First-principles data

HSE12 gives the (10-10) face of rhombohedral RhCu5 in No. 155 (6.4 Å thick film) a density of states within about 0.2 eV of the Fermi energy of 0.319 states/eV per atom.
optB88-vdW predicts that the (001) face of orthorhombic HfTi5In6 in No. 71 (6.3 Å thick film) has a density of states within about 0.2 eV of the Fermi energy of 1.419 states/eV per atom.
DFT-LDA gives the (11-20) face of rhombohedral ZrInSeS in No. 160 (7.2 Å thick film) a density of states within about 0.2 eV of the Fermi energy of 0.411 states/eV per atom.
r2SCAN meta-GGA predicts that a (101) film of Sc3Ru2Pt (about 12 Å thick ({310} on the underlying cubic axes), with Rh for the outermost Ru) (remark: doubtful) has a density of states within about 0.2 eV of the Fermi energy of 0.479 states/eV per atom.
GGA-PBEsol predicts that the (110) face of monoclinic Rb4Hg2O in No. 12 (8.2 Å thick film) has a density of states within about 0.2 eV of the Fermi energy of 0.500 states/eV per atom.
vdW-DF3-opt2 predicts that monoclinic NbPt6Ni2 in No. 12 has a density of states within about 0.2 eV of the Fermi energy of 0.967 states/eV per atom.
r2SCAN meta-GGA gives the (0001) surface of Sc4Rh2Ga in R-3m (21.8 Å film) a density of states within about 0.2 eV of the Fermi energy of 0.532 states/eV per atom.
GGA-PBEsol gives tetragonal Hf2Zn2Ga in No. 127 a density of states within about 0.2 eV of the Fermi energy of 0.471 states/eV per atom.